Computed values

* B impurity at the Σ5 (210)[001] symmetric tilt grain boundary in face-centered cubic Rh, A = 0.81 nm² per solute: r2SCAN (remark: this method missed its lab check) lowest segregation energy, referenced to an interstitial site in bulk Rh (negative values favour segregation) -1.20 eV